Computed values

Within r2SCAN meta-GGA, WP2 (C2/m) is found to have a minimum W–neighbor distance d_min of 2.466 Å.

Within DFT (PBEsol), WTeO₆ (R3̄) (remark: doubtful) is found to have a minimum W–neighbor distance d_min of 1.901 Å.

WN (C2/m) was studied in DFT (PBEsol), where its minimum W–neighbor distance d_min equals 2.066 Å.

cubic WO₃ was studied in r2SCAN meta-GGA (remark: doubtful), where its minimum W–neighbor distance d_min equals 1.904 Å.